gas-phase reaction CH3CH(CH3)NCCH2 → CH3CHCH2 + CH2CNH by r2SCAN-D4//ωB97M-V (remark: the same calculation in ωB97M-V missed its lab check on main-group barriers) => ΔH‡_298 (single step) 234.6 kJ mol⁻¹
interstitial H atom near the interface of Al2SiO5 with GaN(0001), 5.1 Å into the GaN from interface 2, the N face, (000-1), of GaN against Al2SiO5, bonded to 1 Ga + 1 N at charge +1, bonded to 3 Ga at charge -1 by TASK (remark: one site in one model; the same calculation in HSE06 missed its lab check) => effective electron correlation energy, U_eff, of the defect in charge state 0 -1.95 eV
C14 Cu2Cd, structure optimized with r2SCAN by DFT-r2SCAN => specific Sharvin conductance, (0001) plane 0.699 ×10¹⁵ S/m², specific Sharvin conductance, (10-10) plane 0.803 ×10¹⁵ S/m², specific Sharvin conductance, (11-20) plane 0.830 ×10¹⁵ S/m², specific Sharvin conductance, (10-11) plane 0.792 ×10¹⁵ S/m²
amorphous In-Ga-Zn-O (In:Ga:Zn = 2:1:1), O atom (bonded to 1 In, 2 Ga and 1 Zn; 2.05 Å from the defect) at interstitial H (charge -1; as a hydroxyl; nearest metals Ga at 2.4 Å, Zn at 2.6 Å, Ga at 2.6 Å, Ga at 2.6 Å and In at 2.9 Å) by DFT-r2SCAN (remark: such values missed their lab check; a learned potential made the glass; the structure isn't a minimum in HSE06; metals trap two of the electrons, and in HSE06 such forms are almost never as stable as charge +1; includes a lasting rearrangement of the glass; the sign means little, as η is near 1) => ¹⁷O C_Q 2.18 MHz, EFG asymmetry parameter η 0.95
calcium fluoride (Fm-3m), (110) slab, fluorite-type structure, 15.4 Å slab, with a stepped cut in a cell of 3.84 × 10.87 Å, for the F atom 1.86 Å below the outermost atom by DFT-r2SCAN => net Bader charge -0.85 e, d_min(F-Ca) 2.294 Å
the reaction HCN* → CH* + N* on Al/Ni-terminated NiAl(110) by harmonic transition-state theory on rev-vdW-DF2 (remark: this method missed its lab check on barriers) => lg(k_fwd/s⁻¹) at 200 °C -0.7, lg(k_fwd/s⁻¹) at 300 °C 1.7, lg(k_fwd/s⁻¹) at 400 °C 3.3, log10 of the reverse rate constant in s⁻¹ at 300 °C, per site at unit coverages 0.4, log10 of the reactive uptake coefficient per gas-surface collision at T = 300 °C -4.8
fluorine-doped silicate glass (SiOF) with 7 at% F (Si36F8O68 supercell), one H2 molecule, deepest energy well in a single cell, centered 3.13 Å from the closest atom of the undisturbed matrix, with a closest contact of 2.97 Å between H and O by rev-vdW-DF2 on r2SCAN+rVV10 geometries (remark: not checked against measurements; the glass is a bond-switching model) => incorporation energy relative to the isolated gas species (negative if bound) -0.13 eV
an isolated pair of neutral Br and La atoms, lowest electronic state found, spin-unrestricted by scalar-relativistic r2SCAN => ⟨S²⟩ at 0.3 Å 0.00, ⟨S²⟩ at 0.35 Å 2.00, ⟨S²⟩ at 0.4 Å 2.01, ⟨S²⟩ at 0.45 Å 2.00, ⟨S²⟩ at 0.5 Å 0.00, ⟨S²⟩ at 0.6 Å 12.02
Al substituting for Si at the (110) twin boundary in MnP-type NiSi, substituting for Si 1.0 Å from the boundary plane, one solute atom per 0.68 nm² by DFT-r2SCAN (remark: not checked against measurements) => solute binding energy relative to a substitutional site in bulk NiSi, negative if bound 0.14 eV
O interstitial in amorphous Ga-Zn-O (Ga:Zn = 5:1), at a site where it rests at charge 0 as a peroxide ion, with O bonded to Ga at 1.90 Å, Ga at 2.23 Å, Zn at 2.36 Å, and O bonded to Ga at 1.96 Å, Ga at 2.08 Å by DFT-HSE06 (remark: a learned potential made the glass; not checked against measurements, and a related check on crystals missed; a single hole may be bound too weakly; one site in one model) => U_eff -0.72 eV
zircon-type ZrSiO4, phosphorus interstitial defect (P_i), ground-state configuration along the migration path by DD-r2SCAN (remark: a rival form or path lies close; not checked against measurements) => relaxation volume in charge state -1 with the Fermi level at the valence band maximum 15.6 Å^3, V_rel (q = -1, EF = CBM) 11.3 Å^3
gas-phase dissociation Ni(CO)(CNMe) → Ni(CNMe) + CO, CNMe: methyl isocyanide by PBE0-D3(BJ)//ωB97X-D3(BJ) (remark: not checked against measurements) => dissociation energy at 0 K 2.19 eV
the reactant complex of the gas-phase oxygen transfer RhCp + N2O → RhOCp + N2, triplet by ωB97X-D3(BJ) => nitrogen–oxygen distance for the bond that the reaction cleaves 1.18 Å, N–O Mayer BO (bond cleaved in the reaction) 1.83, rhodium–oxygen distance for the bond that the reaction forms 4.35 Å, Mayer bond order of the Rh–O bond formed in the reaction 0.03
clean TiN(100), (benzene)(1,3-cyclohexadiene)ruthenium adsorbed, supercell area of 1.16 nm² by transition-state theory on r2SCAN+rVV10 (remark: not checked against measurements; the adsorbed molecule has a nearly broken bond) => Arrhenius parameter Ea of molecular desorption at 250 °C 1.14 eV, log10 of the attempt frequency for molecular desorption in s⁻¹ at 250 °C 18.6, 150 °C rate constant for desorption as the intact molecule, as log10(k/s⁻¹) 5.0, 250 °C rate constant for desorption as the intact molecule, as log10(k/s⁻¹) 7.6, 350 °C rate constant for desorption as the intact molecule, as log10(k/s⁻¹) 9.3, 450 °C rate constant for desorption as the intact molecule, as log10(k/s⁻¹) 10.6
clean (0001) surface of ruthenium, reaction [C2H5O]* + Ru(chd)(CO)3 → [C2H5O]Ru(chd)(CO)2* + CO (Ru(chd)(CO)3 = tricarbonyl(1,3-cyclohexadiene)ruthenium) at a full inhibitor layer of ethanol (bound by EtOH → C2H5O* + ½ H2; 5.7 per nm²), less one molecule per cell,, 1.57 nm² periodic slab, gas held at 10 Pa by transition-state theory on rev-vdW-DF2//r2SCAN+rVV10 (remark: not checked against measurements; a spectator ligand has slipped on or left its metal; from a constrained structure, not a true saddle; the top may be a constrained point on the way into the layer; with estimated vibrations) => log10 of the net rate per site in s⁻¹ at 150 °C, ignoring competing reactions -10.5, log10 of the net rate per site in s⁻¹ at 250 °C, ignoring competing reactions -8.9, log10 of the net rate per site in s⁻¹ at 350 °C, ignoring competing reactions -7.8
clean α-Al2O3(0001), Ta atom (bonded to 5 Cl, and to 3 O of the surface) of intact adsorbed TaCl5, θ = 0.73 nm⁻² by r2SCAN ΔSCF on r2SCAN+rVV10 geometries (remark: its lab check passed, but had no case like this; its calibration, in a metal, may not carry over; less sure, as electrons probably drifted into a level that the hole pulls down; less sure for a transition metal in a compound) => Ta 4f7/2 binding energy (referenced to the vacuum level of the adsorbate-free surface, calibrated to one measured line) 32.42 eV
Cl-loss channel forming SnCl2(NC4H8)⁻ in DEA to gaseous SnCl3(NC4H8), ligand: pyrrolidino by ωB97M-V//ωB97X-D3(BJ) (remark: not checked against measurements) => Eth (thermochemical, 0 K) 0.16 eV
wurtzite AlN (P63mc), C on N's site, net spin 0 μB at charge +3 and 1 μB at charge +2 by DD-r2SCAN + one-dimensional multiphonon theory with HSE06 coupling (remark: one charge is never the lowest (negative U); a lower electronic state was found; the spin is unsure; the repulsion is overstated; such values missed their lab check badly, and real capture can be far faster) => direct non-radiative multiphonon capture cross-section for holes at 300 K, defect initially in charge state +2 6.8e-24 cm²
clean Si(111)-2×2 with adatoms, reaction PH3(g) → PH2* + H* (dissociative adsorption; PH2 goes to the Si rest atom and H to the Si adatom) at an adatom and the nearest rest atom (bare Si and bare Si), 1.54 nm² cell by rev-vdW-DF2//r2SCAN+rVV10 (remark: r2SCAN+rVV10 missed its lab check on barriers; the path was followed in a higher electronic state; the surface has already gained unpaired spins) => activation energy from the adsorbed state 0.09 eV
single gas-phase pair of neutral Au and Pb atoms, lowest state identified, spin-unrestricted SCF by scalar-relativistic r2SCAN => ⟨S²⟩ at 0.45 Å 0.75, ⟨S²⟩ at 0.5 Å 0.75, ⟨S²⟩ at 0.6 Å 3.76, ⟨S²⟩ at 0.7 Å 0.76, ⟨S²⟩ at 0.8 Å 0.75, ⟨S²⟩ at 0.9 Å 0.75
B–O bond cleavage in BF2-OSi(OH)3 (a borosilicate glass cluster model) by OH⁻ in aqueous solution, 3 additional explicit H₂O, etchant at 1 mol L⁻¹, associative reaction path by r2SCAN-D4/SMD//B3LYP-D4 (remark: this method missed its lab check; the change with temperature is unreliable; rough, as its top isn't a saddle) => log10 of the pseudo-first-order Eyring rate constant per bond in s⁻¹ at 80 °C and 1 mol/L etchant 0.0
In2O3(111) (bixbyite, hydroxylated, 3.4 bridging OH/nm²), band of the Hf-O stretch of OH bonded to Hf and In (mixed with the In-O stretch of OH bonded to Hf and In; skeletal bend at In bonded to six O; one mode per cell) at the reacting site after the step O-H* + HfCl4 → O-HfCl3* + HCl, simulation cell of 1.8 nm² by DFT-PBEsol (remark: such values missed their lab check in r2SCAN+rVV10; the product may have lower forms) => harmonic normal-mode frequency 427 cm-1
amorphous SiO2 with 4.1 OH per nm², reaction O-H* + (O)2Zr(C5H5)(NMe2)* → (O)3Zr(C5H5)* + HNMe2 (later ligand exchange; following O-H* + ZrCp(NMe2)3 → O-Zr(C5H5)(NMe2)2* + HNMe2 and then O-H* + O-Zr(C5H5)(NMe2)2* → (O)2Zr(C5H5)(NMe2)* + HNMe2; the grafted Zr is bonded to two O of the surface), 1.45 nm² cell by transition-state theory on ωB97M-V//r2SCAN+rVV10 (remark: r2SCAN+rVV10 missed its lab check on barriers; may be largely strain; one patch of a glass that a learned potential made) => lg(k/s⁻¹) at 100 °C 9.9, lg(k/s⁻¹) at 200 °C 10.5, lg(k/s⁻¹) at 300 °C 10.9, lg(k/s⁻¹) at 400 °C 11.1
loss of one H atom from adsorbed WHCl5 to the W(110) surface, leaving WCl5* and H* by r2SCAN+rVV10//rev-vdW-DF2 (remark: this method puts whole depositions too far uphill; a pose with a barely broken bond is lower) => reaction energy relative to isolated adsorbed species, without coadsorbate interactions -1.26 eV